DFT results

With r2SCAN+rVV10, we obtain for (cyclopentadienyl)tris(dimethylamido)hafnium adsorbed on amorphous WO3 with 4.1 OH per nm² (a model of tungsten's native oxide) (1.46 nm² cell) (remark: not checked against measurements; one patch of a glass that a learned potential made) a molecular ΔE_ads (negative for binding) of -1.79 eV.

Calculations on tetrakis(dimethylamido)hafnium adsorbed on a full inhibitor layer of butanal (bound by butanal + H* → C4H9O*; 3.0 per nm²) on hydroxylated monoclinic ZrO2 (-111) surface with a bridging OH density of 4.5 nm⁻² (1.33 nm² cell) with HSE06-D3(BJ)//r2SCAN+rVV10 (remark: not checked against measurements) yield a molecular ΔE_ads (negative for binding) of -0.86 eV.

With r2SCAN+rVV10, we obtain for HfI4 adsorbed on a full inhibitor layer of bis(dimethylamino)dimethylsilane (bound by SiMe2(NMe2)2 → SiC4H12N* + C2H6N*; 1.3 per nm²) on bare W(110) slab (1.48 nm² cell) (remark: not checked against measurements; it binds more strongly between the inhibitors) a molecular ΔE_ads (negative for binding) of -0.58 eV.

With ωB97M-V//r2SCAN+rVV10, we obtain for tricarbonyl(trimethylenemethane)ruthenium adsorbed on a full inhibitor layer of acetylacetone (enol) (bound by Hacac + OH* → C5H7O2* + H2O; 3.1 per nm²), less one molecule per cell, on a-Ta2O5 with an OH site density of 4.7 sites/nm² (1.27 nm² cell) (remark: not checked against measurements; one patch of a glass that a learned potential made; the slab has a lower form) a molecular ΔE_ads (negative for binding) of -0.88 eV.

Calculations on MoO2Cl2 adsorbed on a full inhibitor layer of ethanol (bound by EtOH → C2H5O* + ½ H2; 6.7 per nm²) on clean TiN (100) facet (1.78 nm² cell) with rev-vdW-DF2//r2SCAN+rVV10 (remark: not checked against measurements; its electronic state is in doubt; the adsorbed precursor is ionized, so this holds only at about one per cell) yield a molecular ΔE_ads (negative for binding) of -0.56 eV.

With optB88-vdW//r2SCAN+rVV10, we obtain for H2 adsorbed on a full inhibitor layer of 3-hexyne (bound by hexyne + H* → C6H11*; 2.7 per nm²) on a-TiO2 with an OH site density of 4.1 sites/nm² (1.46 nm² cell) (remark: r2SCAN+rVV10 missed its lab check on layers' densities and losses; one patch of a glass that a learned potential made) a molecular ΔE_ads (negative for binding) of -0.10 eV.

Calculations on MoO2Cl2 adsorbed on a full inhibitor layer of aniline (bound by aniline → aniline*; 0.9 per nm²) on a-Al2O3 (F coverage: 7.2 nm⁻²) (1.11 nm² cell) with optB88-vdW//r2SCAN+rVV10 (remark: not checked against measurements; includes a rearrangement of the surface; one patch of a glass that a learned potential made; the slab has a lower form) yield a molecular ΔE_ads (negative for binding) of -0.98 eV.

With optB88-vdW//r2SCAN+rVV10, we obtain for diethyl disulfide adsorbed on bare Ru(0001) slab (1.01 nm² cell) (remark: not checked against measurements) a molecular ΔE_ads (negative for binding) of -0.76 eV.

Calculations on methoxo(methyl)bis(methylcyclopentadienyl)hafnium adsorbed on bare cubic TaN(100), distorted (1.54 nm² cell) with RPBE//r2SCAN+rVV10 (remark: not checked against measurements; a structure isn't fully relaxed; its electronic state is in doubt; the ideal slab's distortion is peculiar to this cell) yield a molecular ΔE_ads (negative for binding) of 0.93 eV.

With rev-vdW-DF2//r2SCAN+rVV10, we obtain for HfCl4 adsorbed on a full inhibitor layer of pivalic acid (bound by tBuCOOH + NH2* → C5H9O2* + NH3; 3.4 per nm²), less one molecule per cell, on amorphous Si3N4, surface groups: 4.3 NH2/nm² + 4.3 NH/nm² (1.16 nm² cell) (remark: not checked against measurements; one patch of a glass that a learned potential made; the slab has a lower form) a molecular ΔE_ads (negative for binding) of -1.03 eV.

With rev-vdW-DF2//r2SCAN+rVV10, we obtain for bis(acetylacetonato)dicarbonylruthenium adsorbed on methylated a-SiO2 slab modeling SiOCH, bearing 2.8 Si-CH3 groups and 1.4 OH groups per nm² (1.45 nm² cell) (remark: not checked against measurements; one patch of a glass that a learned potential made; the slab may have a lower form) a molecular ΔE_ads (negative for binding) of -0.96 eV.

Calculations on tricarbonyl(trimethylenemethane)ruthenium adsorbed on a full inhibitor layer of aniline (bound by aniline + OH* → C6H6N* + H2O; 4.2 per nm²) on Cu2O(100) with 5.6 bridging OH per nm² (a model of copper's native oxide) (1.43 nm² cell) with HSE06-D3(BJ)//r2SCAN+rVV10 (remark: not checked against measurements) yield a molecular ΔE_ads (negative for binding) of -0.54 eV.

With r2SCAN+rVV10, we obtain for MoCl5 adsorbed on AlN(0001) with θ(NH2) = 0.75 and θ(NH3) = 0.25 per top-layer Al atom (1.00 nm² cell) (remark: not checked against measurements; includes a surface proton's move; the polar slab has an unscreened field) a molecular ΔE_ads (negative for binding) of -1.38 eV.

With rev-vdW-DF2//r2SCAN+rVV10, we obtain for (dimethylamino)trimethylsilane adsorbed on hydroxylated wurtzite ZnO(0001), with 5.6 bridging OH per nm² (1.08 nm² cell) (remark: not checked against measurements; includes a rearrangement of the surface; the polar slab has an unscreened field) a molecular ΔE_ads (negative for binding) of -0.62 eV.

Calculations on tetrakis(dimethylamido)hafnium adsorbed on a full inhibitor layer of pyrrole (bound by pyrrole → C4H4N* + ½ H2; 4.0 per nm²), less one molecule per cell, on bare Cu(111) slab (1.48 nm² cell) with r2SCAN+rVV10 (remark: not checked against measurements; the inhibitors move aside, over an unknown barrier) yield a molecular ΔE_ads (negative for binding) of -1.33 eV.

With ωB97M-V//r2SCAN+rVV10, we obtain for MoO2Cl2 adsorbed on a full inhibitor layer of (dimethylamino)trimethylsilane (bound by SiMe3(NMe2) + H* → SiC3H9* + C2H7N; 2.7 per nm²) on amorphous MoO3 slab with a surface OH density of 4.1 per nm², modeling the native oxide on molybdenum (1.46 nm² cell) (remark: not checked against measurements; a surface atom is drawn up, over an unknown barrier; one patch of a glass that a learned potential made) a molecular ΔE_ads (negative for binding) of -0.46 eV.

With rev-vdW-DF2//r2SCAN+rVV10, we obtain for MoO2Cl2 adsorbed on a full inhibitor layer of acetylacetone (enol) (bound by Hacac → C5H7O2* + H*; 2.6 per nm²) on clean TiSi2(001) with the C54 structure (1.57 nm² cell) (remark: not checked against measurements; the adsorbed precursor is ionized, so this holds only at about one per cell; the slab has a lower form) a molecular ΔE_ads (negative for binding) of -0.77 eV.

Calculations on bis(cyclopentadienyl)dimethylhafnium adsorbed on a full inhibitor layer of trimethoxy(propyl)silane (bound by Si(nPr)(OMe)3 + H* → SiC5H13O2* + CH4O; 2.5 per nm²) on a-HfO2 with an OH site density of 6.7 sites/nm² (1.19 nm² cell) with r2SCAN+rVV10 (remark: not checked against measurements; one patch of a glass that a learned potential made) yield a molecular ΔE_ads (negative for binding) of -0.66 eV.

Calculations on butanethiol adsorbed on Si(100)-(2×1), with one NH2 and one H on each dimer, and every NH2 on the same side of the row (1.18 nm² cell) with r2SCAN+rVV10 (remark: not checked against measurements) yield a molecular ΔE_ads (negative for binding) of -0.54 eV.

With rev-vdW-DF2//r2SCAN+rVV10, we obtain for MoO2Br2 adsorbed on a full inhibitor layer of acetic acid (bound by AcOH → C2H3O* + O* + ½ H2; 3.9 per nm²) on bare Mo(110) slab (1.54 nm² cell) (remark: not checked against measurements) a molecular ΔE_ads (negative for binding) of -1.72 eV.

With rev-vdW-DF2//r2SCAN+rVV10, we obtain for MoO2Cl2 adsorbed on a full inhibitor layer of aniline (bound by aniline + OH* → C6H6N* + H2O; 4.3 per nm²), less one molecule per cell, on a-InGaZnO4 with an OH site density of 6.9 sites/nm² (1.16 nm² cell) (remark: not checked against measurements; one patch of a glass that a learned potential made; the slab has a lower form) a molecular ΔE_ads (negative for binding) of -0.81 eV.

Calculations on MoO2Cl2 adsorbed on a full inhibitor layer of 3-hexyne (bound by hexyne → C6H9* + ½ H2; 3.4 per nm²), less one molecule per cell, on bare Co(0001) slab (1.47 nm² cell) with r2SCAN+rVV10 (remark: not checked against measurements; the reference layer relaxed to a lower form) yield a molecular ΔE_ads (negative for binding) of -2.71 eV.

Calculations on (dimethylamino)trimethylsilane adsorbed on bare CoSi2(111), ending in a Si-Co-Si trilayer (1.10 nm² cell) with rev-vdW-DF2//r2SCAN+rVV10 (remark: not checked against measurements) yield a molecular ΔE_ads (negative for binding) of -0.92 eV.